Computed values

formula	case	method	remark	result
amorphous SiO2 with 4.1×10¹⁴ OH/cm²	RuO4 adsorbed on a full inhibitor layer of HCOOH (bound by HCOOH + OH* → CHO2* + H2O; 4.1 per nm²), surface cell area 1.45 nm²	HSE06-D3(BJ)//r2SCAN+rVV10	not checked against measurements; one patch of a glass that a learned potential made; the slab has a lower form	molecular adsorption energy (negative if bound) -0.69 eV
Si(100)-(2×1), with one H on each dimer atom	reaction Si-H* + HfCl4 → Si-Cl* + HfHCl3, 1.18 nm² cell, gas at 10 Pa	transition-state theory on rev-vdW-DF2//r2SCAN+rVV10	this method missed its lab check on sticking probabilities	Arrhenius activation energy of the reaction from the adsorbed state (250 °C) 1.09 eV; log10 of the rate constant of the reaction from the adsorbed state in s⁻¹ (250 °C) 1.5; log10 of the reverse rate constant in s⁻¹ (250 °C) 10.7; log10 of the reaction probability per collision (250 °C) -11.7
gas-phase reaction Ta((CH3)3CN)(N(CH3)2)3 → Ta(CH3C(CH3)N)(N(CH3)2)3 + CH3	-	ωB97M(2)//PBE0-D3(BJ)	not checked against measurements	reaction enthalpy at 298 K 325.3 kJ/mol
gaseous TiCpH	name: (cyclopentadienyl)hydridotitanium	r2SCAN-D4//ωB97X-D3(BJ)	not checked against measurements	vertical ionization energy 6.59 eV; adiabatic ionization energy 6.54 eV; vertical electron affinity 0.44 eV